DFT results

Task: estimate the HSE result for HfZr4Ti2TcSe16 (space group C2/m).
Answer: calculated bandgap 0.39 eV

Task: estimate the HSE result for Ag3O (space group P-31m).
Answer: calculated bandgap 0.00 eV

Q: What does HSE give for Tm2TiO5 (space group C2/c) (remark: 4f levels left out)?
A: The calculated bandgap is 6.05 eV.

Q: What does HSE give for Ta12VO33 (space group C2)?
A: The calculated bandgap is 0.00 eV.